{"compound": "MoSeTe", "space_group": "P-6m2, No. 187", "system": "biaxially strained by +2.4% in the (0001) plane", "method": "rev-vdW-DF2", "lattice constant a [Å]": 3.498, "lattice constant c [Å]": 13.38, "density [g/cm³]": 7.088, "mean distance to the nearest neighbour [Å]": 2.655, "shortest distance from Se to its first shell of neighbours [Å]": 2.586, "longest distance from Se to its first shell of neighbours [Å]": 2.586}
{"compound": "InGaSSe", "space_group": "R3m, No. 160", "method": "r2SCAN+rVV10", "remark": "doubtful: it includes the strain energy of another functional's geometry", "formation energy [eV per atom]": -0.69}
{"compound": "NiCo2Se4", "space_group": "Fd-3m, No. 227", "method": "DFT (PBEsol)", "density [g/cm³]": 7.123, "mean distance to the nearest neighbour [Å]": 2.282, "lattice constant a [Å]": 9.720, "mean distance from the Se site to its 4 nearest neighbours [Å]": 2.323}
{"compound": "Sc4GaAlAs6", "space_group": "P3m1, No. 156", "method": "MACE-MPA-0 (machine-learned potential)", "shear modulus (Hill average) [GPa]": 13.64, "Young's modulus (Hill average) [GPa]": 38.05, "elastic constant C11 [GPa]": 79.00, "elastic constant C12 [GPa]": 46.57, "elastic constant C13 [GPa]": 52.21, "elastic constant C33 [GPa]": 84.96}